Simulation summary

Calculations on SrGa2S4 [Cccm] with ensemble Monte Carlo (on r2SCAN's valleys corrected by HSE06) yield an electron drift velocity at 100 kV/cm of 0.67 10⁷ cm/s.

Calculations on As$_{4}$CdMgSi$_{2}$ [I-4, #82] with ensemble Monte Carlo (on r2SCAN's valleys corrected by HSE06) yield an electron drift velocity at 100 kV/cm of 0.76 10⁷ cm/s.

Calculations on AlSiTe3 [P-31m] with ensemble Monte Carlo (on r2SCAN's valleys corrected by HSE06) (remark: with couplings borrowed from higher states) yield an electron drift velocity at 100 kV/cm of 0.66 10⁷ cm/s.

Calculations on BeGeAsP [Cc] with ensemble Monte Carlo (on r2SCAN's valleys corrected by HSE06) yield an electron drift velocity at 100 kV/cm of 0.91 10⁷ cm/s.

Calculations on CsCuS$_{3}$Zr [Cmcm, #63] (bands: hse06, direction: fastest, kelvin: 300, field: 100, length: 50, screening: 0.08) with ensemble Monte Carlo (on r2SCAN's valleys corrected by HSE06, with an input set by hand) (remark: with an input chosen by hand, with couplings borrowed from higher states) yield an electron drift velocity at 100 kV/cm of 0.57 10⁷ cm/s, an average electron energy at 100 kV/cm of 0.050 eV, an electron v$_{avg}$ from x = 0 to 50 nm under an applied field of 100 kV/cm of 0.55 10⁷ cm/s and a Monte Carlo electron mobility along the field of 65 cm²/Vs.

With ensemble Monte Carlo (on r2SCAN's valleys corrected by HSE06), we obtain for Cu$_{3}$Se$_{4}$V [P-43m, #215] an electron drift velocity at 100 kV/cm of 0.14 10⁷ cm/s.

Calculations on S$_{4}$Sn$_{3}$Sr [Pm, #6] with ensemble Monte Carlo (on r2SCAN's valleys corrected by HSE06) yield an electron drift velocity at 100 kV/cm of 0.80 10⁷ cm/s.

Calculations on Ge$_{2}$HgMgP$_{4}$ [I-4, #82] with ensemble Monte Carlo (on r2SCAN's valleys corrected by HSE06) yield an electron drift velocity at 100 kV/cm of 0.82 10⁷ cm/s.

With ensemble Monte Carlo (on r2SCAN's valleys corrected by HSE06), we obtain for famatinite-type In$_{0.25}$Ga$_{0.75}$P an electron drift velocity at 100 kV/cm of 0.94 10⁷ cm/s.

Calculations on InAsSe [Pnma] with ensemble Monte Carlo (on r2SCAN's valleys corrected by HSE06) yield an electron drift velocity at 100 kV/cm of 0.71 10⁷ cm/s.

With ensemble Monte Carlo (on r2SCAN's valleys corrected by HSE06), we obtain for In$_{2}$S$_{5}$Zn$_{2}$ [P6$_{3}$mc, #186] an electron drift velocity at 100 kV/cm of 1.15 10⁷ cm/s.

With ensemble Monte Carlo (on r2SCAN's valleys corrected by HSE06), we obtain for SeSi [Cmc2$_{1}$, #36] (remark: with imaginary phonons left out) an electron drift velocity at 100 kV/cm of 0.76 10⁷ cm/s.

Calculations on GePtS [Pca2$_{1}$, #29] with ensemble Monte Carlo (on r2SCAN's valleys corrected by HSE06) (remark: with couplings borrowed from higher states) yield an electron drift velocity at 100 kV/cm of 0.69 10⁷ cm/s.

With ensemble Monte Carlo (on r2SCAN's valleys corrected by HSE06), we obtain for Cu$_{2}$GeS$_{2}$Te [Imm2, #44] (remark: with couplings borrowed from higher states) an electron drift velocity at 100 kV/cm of 0.83 10⁷ cm/s.

With ensemble Monte Carlo (on r2SCAN's valleys corrected by HSE06), we obtain for BeCu$_{2}$GeS$_{4}$ [I-42m, #121] an electron drift velocity at 100 kV/cm of 0.87 10⁷ cm/s.

With ensemble Monte Carlo (on r2SCAN's valleys corrected by HSE06), we obtain for BeS$_{4}$Zn$_{3}$ [R3m, #160] an electron drift velocity at 100 kV/cm of 1.36 10⁷ cm/s.

Calculations on Ag$_{2}$HgSSe$_{3}$Si [Cm, #8] with ensemble Monte Carlo (on r2SCAN's valleys corrected by HSE06) (remark: with imaginary phonons left out) yield an electron drift velocity at 100 kV/cm of 0.85 10⁷ cm/s.

With ensemble Monte Carlo (on r2SCAN's valleys corrected by HSE06), we obtain for BeZnGe2As4 [I-4] an electron drift velocity at 100 kV/cm of 0.65 10⁷ cm/s.

Calculations on CaIn$_{2}$P$_{2}$ [P6$_{3}$/mmc, #194] with ensemble Monte Carlo (on r2SCAN's valleys corrected by HSE06) yield an electron drift velocity at 100 kV/cm of 0.86 10⁷ cm/s.

Calculations on Ag$_{2}$BeGeS$_{4}$ [I-4, #82] with ensemble Monte Carlo (on r2SCAN's valleys corrected by HSE06) yield an electron drift velocity at 100 kV/cm of 1.22 10⁷ cm/s.